Computed values

Within PET-OMat-S (machine-learned potential), a neutral Sc vacancy (site 1 of 3) in YSc3InN5 in Cm (30-atom cell, from the pure elements) is found to have a formation energy of 8.8 eV.

the NbZr2N3(10-10) surface in P-3m1 (5.5 Å film) was studied in GGA-PBE (remark: doubtful: it includes the strain energy of another functional's geometry), where its surface energy equals 2.5 J/m2.

Within HSE03, the neutral point defect V_S in CdI2-type HfS2 (under +3% of biaxial strain in the (0001) plane, 27-atom cell) is found to have a computed widest gap near the Fermi level of 1.616 eV and a computed gap between filled and empty levels of 0.145 eV. Experimentally, undoped HfS2 (P-3m1) has a band gap of 1.9 eV.

Within GGA-PBEsol, the (010) surface of Ti5VC6 in C2/m (9.0 Å film) is found to have a surface energy of 3.9 J/m2.